compound, space group, method, remark, heat of formation [eV atom⁻¹]
KLa2RuO6, C2/m, DFT-PBEsol, not the ground state, -2.31
orthorhombic Ga₂Al₂InCuO₈, #44, DFT-HSE06, doubtful: it includes the strain energy of another functional's geometry, -2.14
PdAgC4N4, Cmcm, r2SCAN+rVV10, -, 0.55
half-Heusler AlLiSi, -, DFT (LDA), -, -0.24
hexagonal intermetallic BaPdGa, #187, DFT-HSE06, -, -0.66
Y6Zn3Al2Ga, Immm, optB86b-vdW, doubtful: it includes the strain energy of another functional's geometry, -0.47
La4Pt2SiGe5, Fmm2, DFT-PBEsol, -, -0.96
trigonal Ga₅InP₃As₃, #156, PET-MAD-S 1.6 (machine-learned potential), -, -0.42
tetragonal YIrP₂ (yttrium iridium phosphide), #119, TM, -, -0.99
Zn2STe, P-4m2, PET-OMat-S (machine-learned potential), -, -0.59
tetragonal ZnMgSi₂N₄, #82, DFT-PBEsol, -, -1.11
MgAl4As4Se, R3m, DFT-PBEsol, -, -0.57